Simulation summary

[PET-MAD-S 1.6 (machine-learned potential)] TiNbCAs (P-3m1), (11-20) surface, 4.9 Å film: surface energy = 2.4 J/m^2